DFT results

Q: What does M06-SX give for ordered Ta0.5Nb0.5P2 (P-1, no. 2)?
A: The computed electronic band gap is 0.00 eV.

Q: What does PBEsol+D3(BJ) give for ZnSiP2 (C2, no. 5)?
A: The computed electronic band gap is 0.70 eV.
Experimentally, ZnSiP2 (I-42d) has a band gap of 2.14 eV (124 K, pseudodirect or indirect, weak, E perpendicular to c, possibly defect-related, absorption).

Q: What does r2SCAN meta-GGA give for a sheet of MnGeS4 (C2/m, no. 12) (2 monolayers)?
A: The computed electronic band gap is 0.00 eV.

Task: estimate the DFT (PBEsol) result for the (101) surface plane of Hf2Ni (I4/mcm, no. 140) (10.0 Å slab).
Answer: computed electronic band gap 0.00 eV
When bulk Hf2Ni (C16, I4/mcm) is measured, the band gap is 0 eV (a metal, no gap).

Q: What does HSE06 hybrid DFT give for Ir8Pt (C2/m, no. 12)?
A: The computed electronic band gap is 0.00 eV.

Q: What does DFT (PBEsol) give for the (11-20) surface plane of Rb2YScS4 (P-3m1, no. 164) (3.9 Å slab)?
A: The computed electronic band gap is 2.80 eV.

Q: What does DFT (PBEsol) give for Sc2CuAgO4 (C2/m, no. 12)?
A: The computed electronic band gap is 2.23 eV.

Task: estimate the DFT (PBEsol) result for the (11-20) surface plane of hcp Ni (7.3 Å slab).
Answer: computed electronic band gap 0.00 eV
Measurements on bulk Ni (phase not stated) find a band gap of 0 eV (a metal, no gap).

Q: What does r²SCAN+rVV10 give for the (010) surface plane of Zr8N2O (C2/m, no. 12) (11.5 Å slab)?
A: The computed electronic band gap is 0.00 eV.

Task: estimate the HSE06 hybrid DFT result for the (10-10) surface plane of Co2AlSi2 (P-3m1, no. 164) (13.5 Å slab).
Answer: computed electronic band gap 0.00 eV

Q: What does HSE06 hybrid DFT give for the (001) surface plane of VPd2NiGe2 (P-4m2, no. 115) (13.3 Å slab)?
A: The computed electronic band gap is 0.00 eV.

Q: What does r²SCAN50 give for Na5LiO6 (R32, no. 155)?
A: The computed electronic band gap is 7.40 eV.

Q: What does DFT (PBEsol) give for LaInZnTe3 (P2_1/m, no. 11)?
A: The computed electronic band gap is 0.46 eV.

Task: estimate the HSE06 hybrid DFT result for the (10-11) surface of PtAg2 (P-3m1) (11.4 Å film).
Answer: computed electronic band gap 0.00 eV

Task: estimate the SG4 result for the (101) surface plane of Pd4Ag3 (I4/mmm, no. 139) (8.3 Å slab).
Answer: computed electronic band gap 0.00 eV

Task: estimate the HSE06 hybrid DFT result for the (0001) surface plane of VRu3 (P6_3/mmc, no. 194) (6.3 Å slab).
Answer: computed electronic band gap 0.00 eV